r²SCAN+SOC run on VIr2Al8 (Immm), (0 0 1) surface, d_slab = 16.6 Å finished: density of states within about 0.2 eV of the Fermi level = 0.337 states/eV per atom
DFT-r2SCAN run on Ti3Co (Imm2), (1 0 0) surface, d_slab = 5.7 Å finished: density of states within about 0.2 eV of the Fermi level = 1.170 states/eV per atom
WC run on Sc2SnN, (11-20) slab, roughly 10 angstroms thick, using the ordered phase's crystallographic axes, outermost scandium atoms replaced by lutetium finished: density of states within about 0.2 eV of the Fermi level = 0.437 states/eV per atom
HSEsol run on V2RhGa (I4/mmm), (1 0 0) surface, d_slab = 6.2 Å finished: density of states within about 0.2 eV of the Fermi level = 0.594 states/eV per atom
HSE03 run on Ni4AgAl5 (P4/mmm), (1 1 0) surface, d_slab = 8.1 Å finished: density of states within about 0.2 eV of the Fermi level = 0.357 states/eV per atom
OFR2 run on Pd3NiSb8 (R-3), (0001) surface, d_slab = 7.4 Å finished: density of states within about 0.2 eV of the Fermi level = 0.708 states/eV per atom
rev-vdW-DF2 run on Hf2ZrTaS8 (C2/m), ultrathin sheet, thickness of 2 layers finished: density of states within about 0.2 eV of the Fermi level = 0.383 states/eV per atom
r²SCAN+SOC run on Hf8Sn (I4/mmm), (1 0 1) surface, d_slab = 7.8 Å finished: density of states within about 0.2 eV of the Fermi level = 1.254 states/eV per atom
DFT-HSE06 run on TiMoAl4 (Imma), (1 1 0) surface, d_slab = 8.2 Å finished: density of states within about 0.2 eV of the Fermi level = 0.326 states/eV per atom, spin polarisation near the Fermi level = -9.02 %, largest spin moment on one atom = 1.264 μB
DFT-PBEsol run on BaAu3Ge, (100) slab, slab thickness of about 12 Å, surface indexed in the ordered cell finished: density of states within about 0.2 eV of the Fermi level = 0.419 states/eV per atom
HSE03 run on LaAuGaAl2 (Imm2) finished: density of states within about 0.2 eV of the Fermi level = 0.223 states/eV per atom
r²SCAN+rVV10 run on cobalt monoboride (CoB) (I4_1/amd) finished: density of states within about 0.2 eV of the Fermi level = 0.625 states/eV per atom